At the PBEsol on HSE06 geometries level, interstitial C next to interstitial N in 4H-SiC (P63mc) (4H polytype, charge 0, spin 1/2, about C1 symmetry) (remark: this charge is never the stable one) shows a net unpaired spin on all carbon atoms combined of 0.72 electrons, a net unpaired spin on all nitrogen atoms combined of 0.02 electrons and a net unpaired spin on all silicon atoms combined of 0.26 electrons.